First-principles data

We ran PW91 on rutile VO₂ (space group P4₂/mnm) and found that its DOS near EF (about ±0.2 eV) is 0.485 states/eV per atom, its spin polarization near the Fermi level is 91.47 % and its maximum local spin moment is 0.912 Bohr magnetons. We ran GGA-PBEsol on tetragonal Fe₄CoNi₃ (space group I4/mmm) and found that its DOS near EF (about ±0.2 eV) is 0.879 states/eV per atom, its spin polarization near the Fermi level is -31.14 % and its maximum local spin moment is 2.480 Bohr magnetons.